Computed values

Mo(N(CH3)2)4/Mo(110) with 14.3 nm⁻² of preadsorbed Al, surface cell area 1.75 nm²
functional: r2SCAN+rVV10//rev-vdW-DF2
remark: the same calculation in rev-vdW-DF2 missed its lab check on clean surfaces
adsorbate binding energy (negative = attractive): -1.09 eV

HfCp2Cl2 adsorbed on bare RuO2(110), coverage 0.85 per nm², intact
functional: r2SCAN+rVV10
remark: this method missed its lab check; partly dissociated, with a bond stretched by over 18%; the slab's magnetism is unchecked; the slab's magnetism is probably much exaggerated; at best metastable, as a reacted form is lower in r2SCAN+rVV10
electronic adsorption energy ΔE_ads, exothermic negative: -2.51 eV

SiH3CH3 on nickel-terminated δ-Ni2Si(100) (axes b < a < c) with a pre-existing CH3 coverage of 7.6 per nm², surface cell area 1.05 nm²
functional: r2SCAN+rVV10//rev-vdW-DF2
remark: the same calculation in rev-vdW-DF2 missed its lab check on clean surfaces
adsorbate binding energy (negative = attractive): -0.25 eV

SiBr2I2 adsorbate on Mo5Si3(110), Si-terminated
functional: r2SCAN+rVV10//rev-vdW-DF2
remark: the same calculation in rev-vdW-DF2 missed its lab check
adsorbate binding energy (negative = attractive): -2.42 eV
formation energy relative to HBr(g), SiH4(g), HI(g) and H2(g): -5.35 eV

EtSH adsorbed on bare amorphous HfO2, molecular adsorption, coverage 0.84 nm⁻²
functional: rev-vdW-DF2//r2SCAN+rVV10
remark: not checked against measurements; one small patch, and a learned potential made the glass; at best metastable, as a reacted form is lower in r2SCAN+rVV10
electronic adsorption energy ΔE_ads, exothermic negative: -1.35 eV

W(CO)6 on θ-TaN(0001) capped by one full layer of NH standing in for the next N layer, molecular adsorption, coverage 1.12 nm⁻²
functional: r2SCAN+rVV10
remark: not checked against measurements; an idealized termination
electronic adsorption energy ΔE_ads, exothermic negative: -0.47 eV

NH2 adsorbed on AlN(10-10), with one NH2 on each top Al and one H on each top N, molecular adsorption, coverage 1.08 nm⁻²
functional: rev-vdW-DF2//r2SCAN+rVV10
remark: not checked against measurements
electronic adsorption energy ΔE_ads, exothermic negative: -0.45 eV

H2 on Si-terminated TaSi2(10-12) with 15.7 H atoms per nm² preadsorbed, surface cell area 1.53 nm²
functional: optB88-vdW//rev-vdW-DF2
remark: the same calculation in rev-vdW-DF2 missed its lab check on clean surfaces; the surface itself rearranges; the layer rearranges into a lower form than its reference; the search may have missed a lower arrangement of the layer
adsorbate binding energy (negative = attractive): -0.08 eV
adsorption energy relative to that on the clean surface (positive = destabilized): -0.01 eV

Si3H8 adsorption on NiSi(111) terminated by both Ni and Si, bearing 1.9 preadsorbed ethylcyclopentadienyl ligands per nm², surface cell area 1.54 nm²
functional: RPBE//rev-vdW-DF2
remark: the same calculation in rev-vdW-DF2 missed its lab check on clean surfaces
adsorbate binding energy (negative = attractive): 0.79 eV

ZrCl4 on unpassivated Ge(111) (2×2) with adatoms and rest atoms, molecular adsorption, coverage 0.60 nm⁻²
functional: RPBE-D3//r2SCAN+rVV10
remark: the same calculation in r2SCAN+rVV10 missed its lab check
electronic adsorption energy ΔE_ads, exothermic negative: -0.87 eV

HBr adsorbed on GaAs(100)-(2×2), ending in As dimers with one H each, coverage 0.78 per nm², intact
functional: HSE06-D3//r2SCAN+rVV10
remark: not checked against measurements
electronic adsorption energy ΔE_ads, exothermic negative: -0.46 eV

pyridine adsorbed on α-cristobalite SiO2(101) with 4.9 OCH3 per nm², molecular adsorption, coverage 0.61 nm⁻²
functional: ωB97M-V//r2SCAN+rVV10
remark: not checked against measurements; distant slab atoms move, so it may depend on the cell's size
electronic adsorption energy ΔE_ads, exothermic negative: -0.50 eV

Pt(MeCp)Me3 adsorbed on bare Al(111), coverage 0.91 per nm², intact
functional: r2SCAN+rVV10
remark: this method missed its lab check; at best metastable, as a reacted form is lower in r2SCAN+rVV10
electronic adsorption energy ΔE_ads, exothermic negative: -0.61 eV

adsorbed Cl atom on Si-terminated tetragonal MoSi2(112) in the presence of preadsorbed I (5.6 atoms nm⁻²), surface cell area 1.24 nm²
functional: RPBE//rev-vdW-DF2
remark: the same calculation in rev-vdW-DF2 missed its lab check on clean surfaces; the surface itself rearranges; the search may have missed a lower arrangement of the layer
adsorbate binding energy (negative = attractive): -2.17 eV
adsorption energy relative to that on the clean surface (positive = destabilized): 1.28 eV

SiMe3Cl adsorbed on β-Si3N4(0001) with 6.0 Cl and 6.0 NH per nm², molecular adsorption, coverage 0.67 nm⁻²
functional: rev-vdW-DF2//r2SCAN+rVV10
remark: not checked against measurements
electronic adsorption energy ΔE_ads, exothermic negative: -0.31 eV

Al(CH3CH(CH2)CH3)3 adsorbed on Al-terminated RuAl(100) precovered with 1.9 CH3CH(CH2)CH3 per nm², 1.61 nm² cell
functional: RPBE//rev-vdW-DF2
remark: the same calculation in rev-vdW-DF2 missed its lab check on clean surfaces
adsorbate binding energy (negative = attractive): 1.12 eV
adsorption energy relative to that on the clean surface (positive = destabilized): 0.92 eV